According to GGA-PBEsol, Mn2AlB2 MAB phase in Cmmm (+1.2% biaxial strain in the (100) plane) has a longest center-to-vertex distance in the Al coordination polyhedron of 2.286 Å and a lattice strain Δd/d0 of the (100) planes of -0.801 %.
According to r²SCAN, GaAl₃Au₂Rh₄Mn₂Ti₄ in Fmm2 ([010] axis strained uniaxially by -3%) has a longest center-to-vertex distance in the Al coordination polyhedron of 3.442 Å and a mean strain normal to the load axis of 1.122 %.
At the HSE level, AlIn₃SbP₂As in Ima2 (biaxial ε∥ = -1%, (001) plane) shows a longest center-to-vertex distance in the Al coordination polyhedron of 2.625 Å and a lattice strain Δd/d0 of the (001) planes of 0.984 %.
At the r²SCAN level, Al₂Mo₃C in P4₁32 ([111] axis strained uniaxially by -1.6%) (remark: doubtful: a reported test of magnetic order or of stability may not show what is said of it) shows a longest center-to-vertex distance in the Al coordination polyhedron of 2.966 Å.